First-principles data

Within HSE06 on r2SCAN geometries (VASP), antimony occupying the silicon site at a fault with the (4,1) stacking sequence on the (0001) plane of SiC (space group P6₃mc) (polytype 4H, Zhdanov indices listed towards the silicon face, defect charge +1, with respect to its bulk h site on whichever side of the polar fault is lower in energy) (remark: not checked against measurements; uncertain by about 0.005 eV from the potential step across the fault) is found to have a site energy (0.3 Å from the fault's middle towards the cation face, in cubic stacking) of 0.123 eV, a site energy (2.2 Å from the fault's middle towards the anion face, in cubic stacking) of 0.049 eV and a site energy (4.7 Å from the fault's middle towards the anion face, in cubic stacking) of 0.020 eV. Within PBEsol on rescaled r2SCAN geometries (VASP), Al_Ge at the (111) extrinsic stacking fault in Ge (space group Fd-3m) (0 charge state, dopant plus its carrier as at high doping levels, with respect to its bulk site) (remark: not checked against measurements) is found to have a site energy (1.2 Å from the fault's middle, in cubic stacking) of -0.022 eV and a site energy (2.0 Å from the fault's middle, in hexagonal stacking) of -0.016 eV.